DFT results

GeClBr (No. 12) was studied in r2SCAN+rVV10, where its calculated band gap equals 2.71 eV. Within HSE12, AuVF6 (R-3) is found to have a calculated band gap of 2.42 eV.